DFT results

| formula | space group | case | theory | largest single-atom E_kin excluding the struck atom, following a recoil of 6.91 eV [eV] | largest single-atom E_kin excluding the struck atom, following a recoil of 8.29 eV [eV] | largest single-atom E_kin excluding the struck atom, following a recoil of 9.95 eV [eV] | largest single-atom E_kin excluding the struck atom, following a recoil of 11.9 eV [eV] | largest single-atom E_kin excluding the struck atom, following a recoil of 13.1 eV [eV] | largest single-atom E_kin excluding the struck atom, following a recoil of 14.3 eV [eV] |
|---|---|---|---|---|---|---|---|---|---|
| aluminium antimonide | F-43m | Sb primary knock-on atom (PKA), PKA coordinated by 4 Al, 144-atom supercell, 0 K, recoil direction [0.32 -0.48 1], 26° from the direction to a bonded neighbor, impact parameter 1.2 Å with the Al atom 2.4 Å ahead | r2SCAN molecular dynamics | 1.9 | 2.2 | 2.7 | 3.3 | 3.6 | 3.9 |